DFT results

When a (010) slab of ordered NbAs1.5P0.5 (film thickness ~8 Å, plane indexed on the ordered lattice, Si replacing the outermost As atoms) is calculated with DFT-PBEsol, the calculated E_g is 0.00 eV.

We ran PET-OMat-S (machine-learned potential) on rutile VO2(100) surface [P42/mnm] (film 6.8 angstroms in thickness) and found that its specific surface energy is 1.04 J m-2.

When chalcopyrite AgGaS2(110) surface (film 6.1 angstroms in thickness) is calculated with rev-vdW-DF2 (remark: doubtful: it includes the strain energy of another functional's geometry), the specific surface energy is 0.52 J m-2.

We ran DFT-PBE on hexagonal close-packed Sr(10-10) surface (film 14.5 angstroms in thickness) and found that its electronic density of states near the Fermi level (within about 0.2 eV) is 1.432 states/eV per atom.

When RbCd3HgAs3 [Pmm2] is calculated with LAK (remark: doubtful: it includes the strain energy of another functional's geometry), the E_f is -0.21 eV/atom.

When LaB6 [Pm-3m] is calculated with DFT-PBEsol, the a-axis length is 4.129 Å. In experiments on LaB6 (Pm-3m), a = 4.154 Å (CaB6 type).

We ran DFT-PBE on a neutral Hf vacancy in Hf2InC MAX phase [P63/mmc] (32-atom cell) and found that its electronic density of states near the Fermi level (within about 0.4 eV) is 0.419 states/eV per atom.

We ran DFT-PBEsol on CuPt-ordered In0.5Ga0.5Sb(11-20) surface (film 4.5 angstroms in thickness) and found that its electron affinity is 3.85 eV.